Computed values

| compound | case | method | remark | indium-115 quadrupolar coupling C_Q [MHz] | quadrupolar asymmetry parameter ηQ |
|---|---|---|---|---|---|
| amorphous form of InGaZnO₄ | In atom (with a share of the trapped electrons; neighbours O at 2.19 and 2.36 Å; nearest metal Zn at 3.13 Å; 3.46 Å from the defect) at interstitial H (charge -1; as a hydroxyl; nearest metals Zn at 2.4 Å, Ga at 2.7 Å, In at 2.8 Å, In at 2.9 Å and Zn at 3.3 Å) | LAK on r2SCAN geometries | such values missed their lab check, which had only other elements; a learned potential made the glass; metals trap two of the electrons, and in HSE06 such forms are almost never as stable as charge +1; includes a lasting rearrangement of the glass | -312 | 0.68 |